Calculated properties

At the r2SCAN level, HfNbN2 [P4/mmm] shows a shear modulus μ of 151 GPa and an elastic modulus (E) of 389 GPa.
At the r2SCAN level, Mg2Zn [Fm-3m] shows a shear modulus μ of 17 GPa and an elastic modulus (E) of 44 GPa.
According to r2SCAN, ZrTaOs [P4/nmm] has a shear modulus μ of 100 GPa and an elastic modulus (E) of 257 GPa.
According to r2SCAN, Pd₅Se₈ [P1̄] has a shear modulus μ of 10 GPa and an elastic modulus (E) of 25 GPa.
According to r2SCAN, Hf₃Ni₇Si₄ [C2/m] has a shear modulus μ of 98 GPa and an elastic modulus (E) of 252 GPa.
At the r2SCAN level, Ir7Al [Fm-3m] shows a shear modulus μ of 203 GPa and an elastic modulus (E) of 508 GPa.
According to r2SCAN, Sr₃MoO₆ [R3̄] has a shear modulus μ of 38 GPa and an elastic modulus (E) of 101 GPa.
At the r2SCAN level, Sr₂As [I4/mmm] shows a shear modulus μ of 25 GPa and an elastic modulus (E) of 60 GPa.
At the r2SCAN level, Ag₂GeTe₃ [Cc] (NSP calculation) shows a shear modulus μ of 13.5 GPa and an elastic modulus (E) of 36.5 GPa.
At the r2SCAN level, Mn₅Os₃ [Cmmm] shows a shear modulus μ of 108 GPa and an elastic modulus (E) of 271 GPa.
At the r2SCAN level, Fe₃Pt₇ [C2/m] shows a shear modulus μ of 73 GPa and an elastic modulus (E) of 199 GPa.
According to r2SCAN, TlSc₄Se₃ [P6₃/mmc] has a shear modulus μ of 42 GPa and an elastic modulus (E) of 108 GPa.
According to r2SCAN, Ba₈Pt₅ [Amm2] has a shear modulus μ of 13 GPa and an elastic modulus (E) of 34 GPa.
At the r2SCAN level, Ni3In7 [Im-3m] shows a shear modulus μ of 48 GPa and an elastic modulus (E) of 121 GPa.
According to r²SCAN+rVV10, Ba₂CaAs₂ [Cmcm] has a shear modulus μ of 17 GPa and an elastic modulus (E) of 43 GPa.
According to r²SCAN+rVV10, silver chromium thiophosphate (AgCrP₂S₆) [C2/c] has a shear modulus μ of 19 GPa and an elastic modulus (E) of 49 GPa.
According to r2SCAN, Ba₂ZnP₂ [Ibam] has a shear modulus μ of 23 GPa and an elastic modulus (E) of 58 GPa.
According to r2SCAN, Sc₅HfN₆ [C2/m] has a shear modulus μ of 177 GPa and an elastic modulus (E) of 421 GPa.
At the r²SCAN+rVV10 level, Hf₃Ge₂ [P4/mbm] shows a shear modulus μ of 96 GPa and an elastic modulus (E) of 236 GPa.
According to r2SCAN, VB3 [C2/m] has a shear modulus μ of 252 GPa and an elastic modulus (E) of 580 GPa.
At the r²SCAN+rVV10 level, Zr₂Zn₃Al [Pmm2] shows a shear modulus μ of 86 GPa and an elastic modulus (E) of 208 GPa.
According to r2SCAN, copper tantalum telluride (Cu₃TaTe₄) [P4̄3m] has a shear modulus μ of 23 GPa and an elastic modulus (E) of 56 GPa.
At the r2SCAN level, Cs₅GeAs₃ [Pnma] shows a shear modulus μ of 7 GPa and an elastic modulus (E) of 18 GPa.
At the r2SCAN level, YZr₅N₆ [C2/m] shows a shear modulus μ of 156 GPa and an elastic modulus (E) of 386 GPa.